Calculations on a sheet of CrGeTe3 with r2SCAN yield a net magnetic moment of 0.60 μB per atom.
With PBEsol, we obtain for Heusler AlFe2Mn in Fm-3m, No. 225 (+2.4% uniaxial strain along [110]) (remark: not the ground state; doubtful) a density of states within about 0.2 eV of the Fermi level of 0.480 states/eV per atom and a spin polarisation near the Fermi level of 82.56 %.
With PBEsol, we obtain for PSbSr in P4/nmm, No. 129 (remark: without LO-TO splitting) a highest zone-center phonon frequency of 354 cm⁻¹.
Calculations on brookite TiO2 in Pbca (-0.5% biaxial strain in the (001) plane) with PBEsol yield a mean electron effective mass of 1.39 electron masses. As measured, unstrained TiO2 (anatase, I41/amd) has an electron mass of 1 m_e (smallest effective mass, slightly oxygen-deficient).